Computed values

At the DFT-r2SCAN level, the Sc-W compound ScW (#129) shows a density of 9.34 g/cm³, an energy above competing phases of 56 meV/atom, a cohesive energy of 5.94 eV/atom and a states at Fermi level of 0.63 per eV per atom. At the DFT-r2SCAN level, SrIn2GeO6 (Cmc21) shows a computed band gap of 2.09 eV. At the DFT-r2SCAN level, the tantalum silicide TaSi (#8) shows a volume of 15.3 Å³/atom. According to r2SCAN+rVV10, a (0001) slab of magnesium telluride MgTe (#164) has an ionization energy of 5.98 eV. According to r2SCAN+rVV10, the (100) surface of TaMnFe2OsGe (Cmc21) has a surface energy of 2.56 J/m2. According to DFT-r2SCAN, orthorhombic BaCO₃ (#62) has a net moment of 0.00 μB/atom. According to DFT-PBEsol, the Mg-Co-Al compound MgCoAl (#74) (remark: the magnetic order is undecided) has a largest atomic moment of 0.76 μB, a magnetisation of 0.00 T, a size of the spin polarisation at Fermi level of 0.00 % and a lead of parallel spins over the best other order of -2 meV per magnetic atom. At the r2SCAN+rVV10 level, ZnAgBSe₃ (#82) shows an energy of formation of -0.35 eV/atom. According to r2SCAN+rVV10, the praseodymium cadmium antimonide Pr₂Cd₃Sb₄ (#15) has a density of 7.63 g/cm³, an energy above competing phases of -5 meV/atom and a states at Fermi level of 0.26 per eV per atom. At the r2SCAN+rVV10 level, the silver tin telluride Ag₂SnTe₃ (#12) shows a volume of 26.2 Å³/atom. According to r2SCAN+rVV10, HoOCl (#166) (remark: 4f moments left out) has a net moment of 0.00 μB/atom. According to DFT-r2SCAN, the nickel palladium antimonide Ni₂Pd₆Sb (#12) has a density of 11.04 g/cm³, a cohesive energy of 4.21 eV/atom and a states at Fermi level of 0.574 per eV per atom. At the DFT-r2SCAN level, the yttrium vanadium manganese carbide Y₂VMnC₃ (#8) shows a density of 5.41 g/cm³, a cohesive energy of 6.00 eV/atom and a states at Fermi level of 0.228 per eV per atom. At the DFT-PBEsol level, the manganese titanium nitride MnTiN (#123) shows a bulk modulus of 259 GPa. At the DFT-r2SCAN level, Mn₄WSiB₂(102) (#140) shows a surface energy of 2.18 J/m2. At the r2SCAN+U level, the copper nickel oxide CuNiO₂ (#67) shows a shear modulus of 77 GPa and a Young's modulus of 202 GPa. According to DFT-r2SCAN, the sodium vanadium sulfide NaV₄S₈ (#8) has a volume of 20.8 Å³/atom. At the HSE06+D3 level, Bi2CuInO6 (Pbca) shows a volume of 13.3 Å³/atom. At the DFT-r2SCAN level, the titanium nitride Ti₄N₅ (#87) shows a bulk modulus of 237 GPa. At the DFT-r2SCAN level, the iron germanide FeGe₂ (#140) shows a density of 7.77 g/cm³, an energy above competing phases of 130 meV/atom, a cohesive energy of 4.05 eV/atom and a states at Fermi level of 0.15 per eV per atom. Experiment gives it a density of 7.7 g/cm³ (tetragonal). According to DFT-r2SCAN, the magnesium niobium oxide Mg₃NbO₅ (#1) has a density of 4.44 g/cm³, an energy above competing phases of 49 meV/atom and a cohesive energy of 5.76 eV/atom. At the r2SCAN+U level, the sodium iron oxide NaFe₃O₅ (#196) shows a density of 3.53 g/cm³ and an energy above competing phases of 157 meV/atom. According to r2SCAN+rVV10, the platinum selenide Pt₃Se₂ (#14) has a density of 13.57 g/cm³, an energy above competing phases of 35 meV/atom, a cohesive energy of 5.05 eV/atom and a states at Fermi level of 0.33 per eV per atom. At the DFT-r2SCAN level, the sodium zinc aluminum nitride NaZnAlN₂ (#10) shows an energy of formation of -0.71 eV/atom.